Q: What does r2SCAN+rVV10 give for Sr4PS2 in Cmcm?
A: The compression modulus is 43 GPa.

Q: What does r2SCAN give for CsSi in P-43n?
A: The compression modulus is 13 GPa.

Q: What does r2SCAN give for Zr3P2 in Pnma?
A: The compression modulus is 146 GPa.

Q: What does r2SCAN give for La5Co2 in C2/c?
A: The compression modulus is 36 GPa.

Task: estimate the r2SCAN result for Ta2CAs in R3m.
Answer: compression modulus 234 GPa

Task: estimate the r2SCAN+rVV10 result for C8H8CoN4O2S2 in P21/c.
Answer: compression modulus 21 GPa

Q: What does r2SCAN give for Sr2MgAu3Zn4 in P-4m2?
A: The compression modulus is 64 GPa.

Q: What does r2SCAN give for AgBiOF2 in Cmcm?
A: The compression modulus is 76 GPa.

Q: What does r2SCAN give for FePt3 in P63/mmc?
A: The compression modulus is 244 GPa.

Q: What does r2SCAN give for CaPdCu2Ga4 in R-3m?
A: The compression modulus is 79 GPa.

Q: What does r2SCAN give for RhPd3Sn4 in Pm?
A: The compression modulus is 119 GPa.

Task: estimate the r2SCAN result for Mg5Se4S in Immm.
Answer: compression modulus 69 GPa

Task: estimate the r2SCAN result for Ce4ThO10 in I4/m.
Answer: compression modulus 192 GPa

Q: What does r2SCAN give for Cu6Ag in I4/mmm?
A: The compression modulus is 150 GPa.

Q: What does r2SCAN give for MgP2O6 in C2/c?
A: The compression modulus is 67 GPa.

Task: estimate the r2SCAN+rVV10 result for ordered LaSe0.2S0.8 in Immm.
Answer: compression modulus 85 GPa